Bi₃Sr₅ (P6₃/mcm, hexagonal) by r²SCAN+rVV10, with independent particles -> film extinction coefficient at 193 nm 1.59, thin-film refractive index (n) at λ = 193 nm 0.97, absorber thickness for OD = 3 at λ = 193 nm 71 nm
Al₅CuPdSr (P4mm, tetragonal) by r²SCAN, with independent particles -> film extinction coefficient at 193 nm 1.68, thin-film refractive index (n) at λ = 193 nm 0.87, absorber thickness for OD = 3 at λ = 193 nm 68 nm
IrPdO₄ (P2/m, monoclinic) by r²SCAN, with independent particles -> film extinction coefficient at 193 nm 1.52, thin-film refractive index (n) at λ = 193 nm 1.75, absorber thickness for OD = 3 at λ = 193 nm 70 nm
GaTi₃O (Pm3̄m, cubic) by r²SCAN, with independent particles -> film extinction coefficient at 193 nm 2.54, thin-film refractive index (n) at λ = 193 nm 0.97, absorber thickness for OD = 3 at λ = 193 nm 44 nm
GdBaO₂ (R3̄m, rhombohedral) by r²SCAN, with independent particles -> film extinction coefficient at 193 nm 0.62, thin-film refractive index (n) at λ = 193 nm 2.16, absorber thickness for OD = 3 at λ = 193 nm 170 nm
ScSb (P63/mmc) by r²SCAN+rVV10, with independent particles -> film extinction coefficient at 193 nm 2.07, thin-film refractive index (n) at λ = 193 nm 1.38
fluorite-type FeSi₂ by r²SCAN, with independent particles -> film extinction coefficient at 193 nm 3.07, thin-film refractive index (n) at λ = 193 nm 3.34
Sc3As2S (Immm) by r²SCAN+rVV10, with independent particles -> film extinction coefficient at 193 nm 1.77, thin-film refractive index (n) at λ = 193 nm 1.86
In₂CuY (I4/mmm, tetragonal) by r²SCAN+rVV10, with independent particles -> film extinction coefficient at 193 nm 2.13, thin-film refractive index (n) at λ = 193 nm 0.97, absorber thickness for OD = 3 at λ = 193 nm 53 nm
MgNd₃O (Pm3̄m, cubic) by r²SCAN, with independent particles -> film extinction coefficient at 193 nm 1.50, thin-film refractive index (n) at λ = 193 nm 1.01, absorber thickness for OD = 3 at λ = 193 nm 75 nm
NbGa₁₁La₆O₂₈ (C2, monoclinic) by r²SCAN with the gap of HSE06, with independent particles -> film extinction coefficient at 193 nm 0.35, thin-film refractive index (n) at λ = 193 nm 2.34
GaIrCa (Pnma, orthorhombic) by r²SCAN, with independent particles -> film extinction coefficient at 193 nm 1.39, thin-film refractive index (n) at λ = 193 nm 1.38
MgGaAlS4 (I-4) by r²SCAN with the gap of HSE06, with independent particles -> film extinction coefficient at 193 nm 1.16, thin-film refractive index (n) at λ = 193 nm 2.92
MgRuSn4 (I4/mcm) by r²SCAN, with independent particles -> film extinction coefficient at 193 nm 2.54, thin-film refractive index (n) at λ = 193 nm 0.81, absorber thickness for OD = 3 at λ = 193 nm 45 nm
NiSeO₄ (Cmcm, orthorhombic) by r²SCAN+U with the gap of HSE06, with independent particles -> film extinction coefficient at 193 nm 0.58, thin-film refractive index (n) at λ = 193 nm 2.28
CuPt₆U (P4/mmm, tetragonal) by r²SCAN, with independent particles -> film extinction coefficient at 193 nm 2.11, thin-film refractive index (n) at λ = 193 nm 1.54
Mg2TiO2(BO3) (Pbam) by r²SCAN with the gap of HSE06, with independent particles -> film extinction coefficient at 193 nm 0.01, thin-film refractive index (n) at λ = 193 nm 2.07
Al₂Co₃Fe (P3̄m1, trigonal) by r²SCAN+rVV10, with independent particles -> film extinction coefficient at 193 nm 1.90, thin-film refractive index (n) at λ = 193 nm 2.06
OsSm₆O₁₂ (R3̄, rhombohedral) by r²SCAN with the gap of HSE06, with independent particles -> film extinction coefficient at 193 nm 0.18, thin-film refractive index (n) at λ = 193 nm 2.33
Tb₄LaS₆ (Cmcm, orthorhombic) by r²SCAN, with independent particles -> film extinction coefficient at 193 nm 1.69, thin-film refractive index (n) at λ = 193 nm 2.34, absorber thickness for OD = 3 at λ = 193 nm 61 nm
Er₂Li₂B₂TeO₁₀ (P2₁/c, monoclinic) by r²SCAN with the gap of HSE06, with independent particles -> film extinction coefficient at 193 nm 0.19, thin-film refractive index (n) at λ = 193 nm 2.05
Co₂FeMn (Fm3̄m, cubic) by r²SCAN, with independent particles -> film extinction coefficient at 193 nm 1.89, thin-film refractive index (n) at λ = 193 nm 0.91
BaSiO₃ (C2/c, monoclinic) by r²SCAN with the gap of HSE06, with independent particles -> film extinction coefficient at 193 nm 0.00, thin-film refractive index (n) at λ = 193 nm 1.85
Al₄CdAs₄S (Cm, monoclinic) by r²SCAN with the gap of HSE06, with independent particles -> film extinction coefficient at 193 nm 2.64, thin-film refractive index (n) at λ = 193 nm 1.88
AlNi₄Mg₃Y₁₆ (R3m, rhombohedral) by r²SCAN, with independent particles -> film extinction coefficient at 193 nm 1.75, thin-film refractive index (n) at λ = 193 nm 0.94, absorber thickness for OD = 3 at λ = 193 nm 65 nm
Tl2Te3O7 (P-1) by r²SCAN with the gap of HSE06, with independent particles -> film extinction coefficient at 193 nm 1.38, thin-film refractive index (n) at λ = 193 nm 2.19
TiNiSb (F-43m) by r²SCAN+rVV10, with independent particles -> film extinction coefficient at 193 nm 2.20, thin-film refractive index (n) at λ = 193 nm 1.70, absorber thickness for OD = 3 at λ = 193 nm 49 nm
CaF2-type NiSi₂ by r²SCAN, with independent particles -> film extinction coefficient at 193 nm 2.76, thin-film refractive index (n) at λ = 193 nm 1.95
CrBaF₇ (P2₁/c, monoclinic) by r²SCAN, with independent particles -> film extinction coefficient at 193 nm 0.52, thin-film refractive index (n) at λ = 193 nm 1.71
BiPd₄Mg₃ (Im3̄m, cubic) by r²SCAN, with independent particles -> film extinction coefficient at 193 nm 1.48, thin-film refractive index (n) at λ = 193 nm 1.21
AlGeSe (R3̄m, rhombohedral) by r²SCAN with the gap of HSE06, with independent particles -> film extinction coefficient at 193 nm 2.61, thin-film refractive index (n) at λ = 193 nm 1.77
L21 VFe₂Si by r²SCAN, with independent particles -> film extinction coefficient at 193 nm 2.04, thin-film refractive index (n) at λ = 193 nm 1.80, absorber thickness for OD = 3 at λ = 193 nm 52 nm